Computed values

| Crystal | Symmetry | System | Method | Remark | Result |
|---|---|---|---|---|---|
| ZrPt8 | I4/mmm, #139 | - | MACE-MPA-0 (machine-learned potential) | - | compression modulus 240 GPa |
| Au4CaAs2 | R-3m, #166 | on the lattice of CaAu4Sb2 | SOGGA | - | density of states N(E) averaged over approximately EF ± 0.2 eV 0.239 states/eV per atom |
| ZrIn2Br2I4 | C2/m, #12 | - | DFT-HSE06 | doubtful | hole effective mass (harmonic mean over directions) 0.831 m0 |
| Ga6Zn6Mn | C2/m, #12 | - | DFT-PBEsol | - | enthalpy of formation 0.0 eV/atom |